compound; symmetry; theory; remark; energy of mixing ΔE_mix (reference states: Ba2UCoO6 and Sr2UCoO6, both in space group Fm-3m) [meV/atom]
CoUSrBaO6; F-43m; MACE-MPA-0 (machine-learned potential); doubtful: the cell and its end members may not have kept one structure; 3.772